First-principles data

An O atom (bonded to 1 In, 1 Ga and 1 Zn; 3.28 Å from the defect) at interstitial H (charge -1; as H on metal; nearest metals In at 1.8 Å, Zn at 2.7 Å, Zn at 2.7 Å, Ga at 2.9 Å and Ga at 3.3 Å) in low-density amorphous InGaZnO4 (5.24 g/cm³) was studied in r2SCAN meta-GGA (remark: such values missed their lab check; a learned potential made the glass; usually not the lowest form at this charge), where its ¹⁷O quadrupolar coupling constant C_Q equals 5.07 MHz and its quadrupolar asymmetry equals 0.40.